r²SCAN gives an O atom (bonded to 3 In and 1 Ga; 3.68 Å from the defect) at interstitial H (charge -1; as a hydroxyl; nearest metals Ga at 2.4 Å, Zn at 2.5 Å, Zn at 2.5 Å, Zn at 2.9 Å and Ga at 3.1 Å) in amorphous InGaZnO4 of low density (5.53 g/cm³) (remark: not checked against measurements; a learned potential made the glass; it may ionize in a larger cell; metals trap two of the electrons, and in HSE06 such forms are almost never as stable as charge +1; includes a lasting rearrangement of the glass; without the cell's charged background, about 0.2 eV higher per unit of positive charge; with the core hole its sign may differ) an initial-state O 1s core-level binding energy shift relative to the O average in the defect-free film of -0.10 eV and an initial-state contribution to the O 1s binding energy shift, referenced to the same atom with no defect present of -0.35 eV.